Calculated properties

When wurtzite GaN with Sc on 41.7% of the cation sites, with the dopants confined to every second basal plane (stress-free, Ga28Sc20N48 cell, uniform polarization reversal through the layered hexagonal structure) is calculated with r²SCAN+rVV10, the volume per cation site (at the transition state) is 23.83 Å³, the c/a ratio (at the transition state) is 1.278 and the calculated band gap (at the transition state) is 1.1 eV.
We ran r²SCAN+rVV10 on polar orthorhombic (Pca21) HfO2 with Mg on 3.12% of the cation sites and compensating vacancies on 1.56% of the O sites ((001) film with εxx = εyy = 0% in the film plane, one Hf31MgO63 SQS supercell, homogeneous reversal via space group Pbcm, O atoms traversing the cation planes) and found that its volume per cation site (at the transition state) is 32.42 Å³ and its calculated band gap (at the transition state) is 4.0 eV.
We ran r²SCAN+rVV10 on wurtzite AlN with Cr on 16.7% of the cation sites (stress-free, one quasi-random Al40Cr8N48 cell, lowest unconstrained path found for polarization reversal in 48 formula units) (remark: an electronic state is unsure) and found that its volume per cation site (at the transition state) is 21.48 Å³, its c/a ratio (at the transition state) is 1.584 and its calculated band gap (at the transition state) is 0.3 eV.
When polar orthorhombic (Pca21) Hf0.5Zr0.5O2 with Mg on 3.12% of the cation sites and compensating vacancies on 1.56% of the O sites ((111) thin film, in-plane biaxial strain +1%, one Zr16Hf15MgO63 quasirandom supercell, homogeneous ferroelectric switching with the path passing through the tetragonal polymorph) is calculated with r²SCAN+rVV10 (remark: the tetragonal structure is distorted), the volume per cation site (at the transition state) is 33.70 Å³ and the calculated band gap (at the transition state) is 4.6 eV.
We ran r²SCAN+rVV10 on wurtzite GaN with Er on 4.17% of the cation sites (stress-free, one quasi-random Ga46Er2N48 cell) and found that its volume per cation site is 23.05 Å³, its c/a ratio is 1.624 and its mean internal parameter u is 0.3775.
When polar orthorhombic (Pca21) Hf0.5Zr0.5O2 with Ca on 3.12% of the cation sites and compensating vacancies on 1.56% of the O sites ((001) layer biaxially strained by -3%, one Zr16Hf15CaO63 quasirandom cell, no configurational averaging) is calculated with r²SCAN+rVV10, the volume per cation site is 32.36 Å³, the mean polar displacement of the anions from their fluorite sites is 0.295 Å and the mean in-plane stress (positive if tensile) is -15.0 GPa.
When La-doped layered hexagonal Ga0.75Sc0.25N (2.08% of cation sites, layers held flat) (σ = 0, single SQS configuration, Ga35Sc12LaN48) is calculated with r²SCAN+rVV10, the volume per cation site is 23.47 Å³ and the c/a ratio is 1.336.
When Y-doped wurtzite AlN with Y on 16.7% of cation sites ((0001) film, in-plane biaxial strain -3%, a single quasi-random Al40Y8N48 configuration, best (lowest) unconstrained path found for reversing P in 48 f.u.) is calculated with r²SCAN+rVV10, the volume per cation site (at the transition state) is 22.53 Å³, the c/a ratio (at the transition state) is 1.701 and the calculated band gap (at the transition state) is 3.4 eV.